Simulation summary

PET-OMat-S (machine-learned potential) gives orthorhombic TaVPd4Ni2 (C222, #21) a ΔEf of -0.30 eV/atom. r2SCAN+rVV10 gives tetragonal Cd5S4Te (I-4, #82) (remark: doubtful: it includes the strain energy of another functional's geometry) a ΔEf of -0.74 eV/atom. PET-OMAD-S (machine-learned potential) gives KNaZnCdSbAs (P3m1) a ΔEf of -0.34 eV/atom. rMS-RPBEl predicts that orthorhombic Ni2Pt2Al5Si3 (Fmm2, #42) (remark: doubtful: it includes the strain energy of another functional's geometry) has a ΔEf of -0.62 eV/atom. DFT (PBEsol) predicts that cubic HfTiF6 (Fm-3m, #225) has a ΔEf of -3.36 eV/atom. HSE06 hybrid DFT gives hexagonal MgGaB4 (P6/mmm, #191) (remark: doubtful: it includes the strain energy of another functional's geometry) a ΔEf of 0.10 eV/atom. vdW-DF-C09 predicts that monoclinic HfZrSe4 (P2/m, #10) (remark: doubtful: it includes the strain energy of another functional's geometry) has a ΔEf of -1.41 eV/atom. PET-OMat-S (machine-learned potential) predicts that tetragonal CsFe2P2 (I4/mmm, #139) has a ΔEf of -0.51 eV/atom.